Calculated properties

We ran r2SCAN on the (101̄1) surface plane of SnFe₃Ge (R3̄m) (8.5 Å film) (remark: doubtful) and found that its surface energy is 1.21 J/m².
When the (112̄0) surface plane of ZnRh₂Ba (R3m) (6.6 Å film) is calculated with rev-vdW-DF2 (remark: doubtful: it includes the strain energy of another functional's geometry), the surface energy is 1.31 J/m².
We ran HSE06 on the (001) surface plane of AlAg₃ (C2/c) (11.7 Å film) (remark: doubtful: it includes the strain energy of another functional's geometry) and found that its surface energy is 0.82 J/m².
We ran optB86b-vdW+SOC on the (112̄0) surface plane of Hg₂U (P6/mmm) (5.1 Å film) (remark: doubtful: it includes the strain energy of another functional's geometry) and found that its surface energy is 1.13 J/m².
When the (110) surface of GaGe2Sb (I-42d) (8.4 Å film) is calculated with PET-OMat-S (machine-learned potential), the surface energy is 0.61 J/m².
When the (010) surface of Sr2Pd2Zn3 (C2/m) (10.3 Å film) is calculated with LDA (remark: doubtful: it includes the strain energy of another functional's geometry), the surface energy is 1.28 J/m².
We ran SevenNet-l3i5 (machine-learned potential) on the (112̄0) surface plane of V₂CGe (R3m) (8.8 Å film) and found that its surface energy is 2.29 J/m².
We ran r2SCAN on the (001) surface of Pt2Cu (I4/mmm) (22.3 Å film) and found that its surface energy is 1.98 J/m².
When the (0001) surface plane of AgPt (P3̄m1) (9.5 Å film) is calculated with r2SCAN+SOC (remark: doubtful: it includes the strain energy of another functional's geometry), the surface energy is 1.07 J/m².
When the (001) surface of CsVSe2 (C2/c) (5.3 Å film) is calculated with PBEsol+SOC (remark: doubtful: it includes the strain energy of another functional's geometry), the surface energy is 0.48 J/m².
When the (001) surface plane of Ni₇Nb₂ (C2/m) (17.6 Å film) is calculated with r2SCAN+rVV10, the surface energy is 2.93 J/m².
We ran r2SCAN+SOC on the (010) surface plane of ordered GaP₀.₈Sb₀.₂ (Cm) (7.9 Å film) (remark: doubtful: it includes the strain energy of another functional's geometry) and found that its surface energy is 0.75 J/m².